DFT results

compound	symmetry	system	functional	remark	²⁹Si isotropic hyperfine coupling constant [MHz]	anisotropic ²⁹Si hyperfine constant b (A∥ = a + 2b) [MHz]
diamond cubic elemental silicon	Fd-3m, No. 227	Zn_Si, charge -1, spin 1/2, about Cs symmetry, nucleus: Si with 4 Si at 2.36 Å, 7.73 Å from the atom with the most spin, mean of 2 alike	DD-PBE0 on HSE06 geometries	the isotropic part lacks core polarization	-4.74	-1.74
4H-carborundum	-	N_C–Va_Si complex, 4H polytype, charge -2, spin 1/2, on the hexagonal site of C and the quasi-cubic site of Si, about C1 symmetry, nucleus: Si with 4 C at 1.84 to 1.90 Å, 1.84 Å from the atom with the most spin	DD-PBE0 on HSE06 geometries	the isotropic part lacks core polarization	27.8	1.07